Simulation summary

When In7O12Pb in P-1 (far pair) is calculated with vdW-DF2 (remark: doubtful: it includes the strain energy of another functional's geometry), the pairwise interaction energy ΔE_int (positive = repulsive) is -0.042 eV.
When Mo6Ta2Ti in P-31m is calculated with HSE06 hybrid DFT, the calculated energy gap is 0.0 eV.